SevenNet-0 (machine-learned potential) gives orthorhombic AsIn$_{4}$PSb$_{2}$ [No. 42] an energy relative to the I-4 order of 6.688 meV/atom.

PBE+D3 predicts that Sn2Ge5Si [Fmm2] has an energy relative to the I-4 order of 20.18 meV/atom.

PBE gives orthorhombic S$_{4}$WZr [No. 17] an energy relative to the I-4 order of -31.95 meV/atom.

PET-OMat-S (machine-learned potential) predicts that Ag2InGaTe4 [Fmm2] has an energy relative to the I-4 order of 11.94 meV/atom.

PBEsol gives orthorhombic Ag$_{2}$AlGaS$_{4}$ [No. 42] an energy relative to the I-4 order of 31.86 meV/atom.

SevenNet-0 (machine-learned potential) predicts that In2GaAlN4 [I-42m] has an energy relative to the I-4 order of 30.77 meV/atom.

PET-OMAD-S (machine-learned potential) predicts that orthorhombic GeHg$_{2}$Se$_{4}$ [No. 42] has an energy relative to the I-4 order of 18.57 meV/atom.

PBE gives orthorhombic Ag$_{2}$CdSe$_{4}$Si [No. 39] an energy relative to the I-4 order of 5.839 meV/atom.

LDA predicts that Cd2SnGeAs4 [Fmm2] has an energy relative to the I-4 order of 40.36 meV/atom.

MS2 gives tetragonal Ga$_{2}$LiNaTe$_{4}$ [No. 112] (remark: doubtful: it includes the strain energy of another functional's geometry) an energy relative to the I-4 order of 18.96 meV/atom.

PBE+D4 predicts that orthorhombic zinc thiogallate [No. 39] has an energy relative to the I-4 order of 13.03 meV/atom.

PBEsol predicts that Cd2MgZnTe4 [Aem2] (remark: doubtful: it includes the strain energy of another functional's geometry) has an energy relative to the I-4 order of 2.646 meV/atom.

MS2 gives orthorhombic CuGa$_{2}$LiS$_{4}$ [No. 39] (remark: doubtful: it includes the strain energy of another functional's geometry) an energy relative to the I-4 order of 45.80 meV/atom.

PBEsol predicts that orthorhombic Ag$_{2}$MgS$_{4}$Si [No. 39] has an energy relative to the I-4 order of 11.29 meV/atom.

PET-MAD-S 1.6 (machine-learned potential) gives orthorhombic cadmium indium selenide [No. 40] an energy relative to the I-4 order of 16.84 meV/atom.

SCAN predicts that orthorhombic Mg$_{2}$N$_{4}$SiSn [No. 40] (remark: doubtful: it includes the strain energy of another functional's geometry) has an energy relative to the I-4 order of 65.62 meV/atom.

LDA predicts that orthorhombic cadmium indium telluride [No. 40] (remark: doubtful: it includes the strain energy of another functional's geometry) has an energy relative to the I-4 order of 14.60 meV/atom.

r²SCAN+D3(BJ) gives orthorhombic zinc gallium telluride [No. 40] (remark: doubtful: it includes the strain energy of another functional's geometry) an energy relative to the I-4 order of 15.22 meV/atom.

LDA gives orthorhombic indium zinc sulfide [No. 40] (remark: doubtful: it includes the strain energy of another functional's geometry) an energy relative to the I-4 order of 13.81 meV/atom.

PBEsol gives orthorhombic Al$_{2}$InN$_{4}$Sc [No. 39] an energy relative to the I-4 order of 3.757 meV/atom and a hole mass (harmonic mean over directions) of 1.205 m_e.

SevenNet-0+D3(BJ) (machine-learned potential) gives tetragonal Be$_{2}$N$_{4}$SiSn [No. 121] an energy relative to the I-4 order of -20.09 meV/atom.

r²SCAN predicts that ZnAl2Se4 [Aem2] (remark: doubtful: it includes the strain energy of another functional's geometry) has an energy relative to the I-4 order of 16.01 meV/atom.

PBEsol+U gives tetragonal CaO$_{6}$SrTiZr [No. 113] (remark: doubtful: it includes the strain energy of another functional's geometry) an energy relative to the I-4 order of 5.498 meV/atom.

PBEsol gives AuGaGeTe4 [Aem2] (remark: doubtful: it includes the strain energy of another functional's geometry) an energy relative to the I-4 order of 53.09 meV/atom.

rSCAN predicts that Cu2InGaSe4 [Aem2] (remark: doubtful: it includes the strain energy of another functional's geometry) has an energy relative to the I-4 order of 34.29 meV/atom.

PET-OMat-S (machine-learned potential) predicts that triclinic Al$_{2}$GaInN$_{4}$ [No. 1] has an energy relative to the I-4 order of 6.094 meV/atom.

PBE gives LaBiScAlO6 [P42/m] (remark: doubtful: it includes the strain energy of another functional's geometry) an energy relative to the I-4 order of 0.182 meV/atom.

LDA gives orthorhombic AlCuSe$_{4}$Si [No. 40] (remark: doubtful: it includes the strain energy of another functional's geometry) an energy relative to the I-4 order of 143.5 meV/atom.

r²SCAN0 gives tetragonal LMP [No. 113] (remark: not the ground state; doubtful: it includes the strain energy of another functional's geometry) an energy relative to the I-4 order of 37.70 meV/atom.

PBEsol predicts that orthorhombic zinc gallium selenide [No. 42] has an energy relative to the I-4 order of 5.744 meV/atom.

PET-OMat-S (machine-learned potential) gives Cu2ZnSnSe4 [Ama2] an energy relative to the I-4 order of 54.39 meV/atom.

PBEsol gives orthorhombic HgIn$_{2}$Te$_{4}$ [No. 42] an energy relative to the I-4 order of -0.356 meV/atom.